PBEsol run on thorium oxide sulfide (P4/nmm) (remark: doubtful) finished: mean electronic dielectric constant ε∞ = 7.578, direction-averaged n(0) = 2.753